Calculated properties

[GFN1-xTB (tight binding)] ordered Ga0.75Al0.25As (space group P3m1, no. 156): bulk modulus B = 55 GPa
[DFT (LDA)] Ga3PAs2 (space group Imm2): bulk modulus B = 79 GPa
[PET-OMat-S (machine-learned potential)] MnPdSi (space group P-62m, no. 189): bulk modulus B = 141 GPa
[PET-MAD-S 1.6 (machine-learned potential)] WNbTa2C4 (space group R3m, no. 160): bulk modulus B = 280 GPa
[SevenNet-0 (machine-learned potential)] Sr2RuNbO6 (space group P4/mmm): bulk modulus B = 158 GPa
[PET-OMat-S (machine-learned potential)] ordered AgCl0.5I0.5 (space group R-3m, no. 166): bulk modulus B = 38 GPa
[MACE-MPA-0 (machine-learned potential)] Pd2Co5Pt (space group P3m1, no. 156): bulk modulus B = 196 GPa
[DFT-PBE] Al2InP2As (space group P3m1, no. 156): bulk modulus B = 69 GPa
[DFT-PBEsol] silicon-III: bulk modulus B = 92 GPa [observed: bulk modulus 117 GPa (Si-III (bc8), pressure derivative fixed at 5, compression)]
[SevenNet-l3i5 (machine-learned potential)] NbZr7N8 (space group C2/m, no. 12): bulk modulus B = 251 GPa
[DFT-PBEsol] SiSn (space group Fm-3m): bulk modulus B = 75 GPa
[DFT-r2SCAN] GaIn2Sb3 (space group Imm2, no. 44): bulk modulus B = 46 GPa
[PET-MAD-S 1.6 (machine-learned potential)] sodium yttrium sulfide (space group R-3m, no. 166): bulk modulus B = 49 GPa
[PET-OMat-S (machine-learned potential)] AlAg6Co5 (space group P3m1, no. 156): bulk modulus B = 115 GPa
[PET-MAD-S 1.6 (machine-learned potential)] rock salt calcia: bulk modulus B = 108 GPa [observed: bulk modulus 105.9 GPa (rocksalt)]
[EAM (force field)] Cu2NiCo (space group P4mm, no. 99): bulk modulus B = 137 GPa